LDA predicts that ZnO in F-43m (+2.4% uniaxial strain along [001], other dimensions held) has a lowest zone-centre optic mode frequency (negative when imaginary) of 384.1 1/cm.
GGA-PBEsol gives RbNa₄AuP₂ in R3̄m, no. 166 a lowest zone-centre optic mode frequency (negative when imaginary) of 46.17 1/cm.
r²SCAN predicts that Rb₂K₂Sr₃CaAs₄ in Fmm2, no. 42 has a lowest zone-centre optic mode frequency (negative when imaginary) of 30.30 1/cm, an average high-frequency dielectric constant of 5.294 and a direction-averaged n(0) of 2.301.
r²SCAN gives BaCaIn2AsP in C2/m a lowest zone-centre optic mode frequency (negative when imaginary) of 46.91 1/cm.
PET-OMAD-S (machine-learned potential) gives Ta₃NbRh₄In₂ in Amm2, no. 38 (+1.6% biaxial strain in (010), no Poisson relaxation) a lowest zone-centre optic mode frequency (negative when imaginary) of 77.87 1/cm.
r²SCAN predicts that KHg₂InSe₄ in I222, no. 23 has a lowest zone-centre optic mode frequency (negative when imaginary) of 35.88 1/cm, an average high-frequency dielectric constant of 5.796 and a direction-averaged n(0) of 2.408.
r²SCAN predicts that SrZn₂F₆ in C2/m, no. 12 has a lowest zone-centre optic mode frequency (negative when imaginary) of 76.17 1/cm, an average high-frequency dielectric constant of 2.150 and a direction-averaged n(0) of 1.466.
GGA-PBEsol predicts that BaTiAs2 in P63/mmc has a lowest zone-centre optic mode frequency (negative when imaginary) of 67.83 1/cm.
r²SCAN gives Al2SiS in I-42d (-2% uniaxial strain along [100]) a lowest zone-centre optic mode frequency (negative when imaginary) of 127.0 1/cm, a mean κ_lat (T = 300 K) of 24.72 W m-1 K-1, a lattice thermal conductivity perpendicular to the c axis at room temperature of 24.89 W m-1 K-1, a c-axis κ_lat at room temperature of 24.37 W m-1 K-1 and a direction-averaged lattice contribution to the thermal conductivity at room temperature with every element isotopically pure of 24.90 W m-1 K-1.
GGA-PBEsol gives BaSr₅SSe₃Te₂ in Cm, no. 8 (uniaxial [100] strain of -2.4%, laterally clamped) a lowest zone-centre optic mode frequency (negative when imaginary) of 47.03 1/cm.
r²SCAN gives double perovskite LiLa₂NbO₆ ((001) biaxial strain, ε = -1%) a lowest zone-centre optic mode frequency (negative when imaginary) of 74.10 1/cm, an average high-frequency dielectric constant of 4.612 and a direction-averaged n(0) of 2.148.
SevenNet-0 (machine-learned potential) predicts that B19 WIr has a lowest zone-centre optic mode frequency (negative when imaginary) of 65.39 1/cm.
GFN1-xTB (tight binding) gives 3R-MoSe₂ in R3m, no. 160 (+1.5% [11̄00] uniaxial strain) a lowest zone-centre optic mode frequency (negative when imaginary) of 128.3 1/cm.
MACE-MPA-0 (machine-learned potential) gives In₃AlPAs₃ in R3m, no. 160 (uniaxial [11̄00] strain of +3%, laterally clamped) a lowest zone-centre optic mode frequency (negative when imaginary) of 38.35 1/cm.
GGA-PBEsol gives YScCuNi in F4̄3m, no. 216 a lowest zone-centre optic mode frequency (negative when imaginary) of 76.35 1/cm, an electron-phonon coupling strength λ of 0.584 and an electron MFP at room temperature of 3.705 nm.
HSE12 predicts that NaGaAs in C2/m (at 6 GPa) has a lowest zone-centre optic mode frequency (negative when imaginary) of 85.43 1/cm.